low-density amorphous InGaZnO4 (5.53 g/cm³), hydroxyl's O at interstitial H (charge +1) by r²SCAN with a full core hole (remark: such values missed their lab check; a learned potential made the glass; some sites aren't minima in HSE06; some sites include a lasting rearrangement of the glass) -> onset of the O K-edge absorption (where the cross-section reaches 0.25 Mb, with 1 eV broadening, calibrated to ZnO's measured peak, mean over 37 sites) 533.43 eV, onset of the O K-edge absorption (where the cross-section reaches 0.25 Mb, with 1 eV broadening, calibrated to ZnO's measured peak, lowest of 37 sites) 532.38 eV, onset of the O K-edge absorption (where the cross-section reaches 0.25 Mb, with 1 eV broadening, calibrated to ZnO's measured peak, highest of 37 sites) 534.52 eV, scatter (1σ) of the onset of the O K-edge absorption (over 37 sites) 0.54 eV, onset of the O K-edge absorption (where the cross-section reaches 0.25 Mb, with 1 eV broadening, calibrated to ZnO's measured peak, mean over the 7 sites where it's bonded to 1 Ga and 2 Zn) 534.09 eV, onset of the O K-edge absorption (where the cross-section reaches 0.25 Mb, with 1 eV broadening, calibrated to ZnO's measured peak, mean over the 6 sites where it's bonded to 2 In) 533.03 eV